compound  symmetry  functional  remark  result
rhombohedral AgCoNbNi₃  R3m, rhombohedral  HSE06 hybrid DFT  doubtful: it includes the strain energy of another functional's geometry  mixing enthalpy with respect to F-43m NbCo₄Ag and F-43m NbNi₄Ag 131.2 meV atom⁻¹
rhombohedral AgCo₃NbNi  R3m, rhombohedral  HSE06 hybrid DFT  doubtful: it includes the strain energy of another functional's geometry  mixing enthalpy with respect to F-43m NbCo₄Ag and F-43m NbNi₄Ag 1.342 meV atom⁻¹
orthorhombic AgCo₂NbNi₂  Imm2, orthorhombic  GGA-PBEsol  -  mixing enthalpy with respect to F-43m NbCo₄Ag and F-43m NbNi₄Ag 12.78 meV atom⁻¹; isotropic shear modulus μ (Hill approximation) 107.0 GPa; Hill-averaged Young's modulus 276.5 GPa; highest Γ-point phonon frequency of the simulation cell 400.8 cm^-1; VRH Poisson's ratio 0.292; polycrystalline longitudinal elastic wave velocity vl 6.071 km s⁻¹